Calculated properties

crystal & symmetry & method & result \\
\hline
PdSnTe$_{3}$ & Pnma, orthorhombic & r2SCAN+rVV10 & density 7.28 g cm⁻³; E$_{hull}$ (compound itself excluded from the hull) 66 meV atom⁻¹; crystal binding energy relative to isolated atoms 3.34 eV atom⁻¹; density of states at the Fermi level 0.37 per eV per atom \\
RhSiTe & P2$_{1}$/c, monoclinic & DFT-HSE06 & computed smallest direct gap 1.24 eV \\
ReTc$_{3}$O & P$\bar{3}$m1, trigonal & DFT-r2SCAN & ΔH$_{f}$ -0.5 eV atom⁻¹ \\
SrPd$_{4}$O$_{5}$ & I4/m, tetragonal & DFT-PBEsol & shear elastic modulus 26 GPa; E 73 GPa \\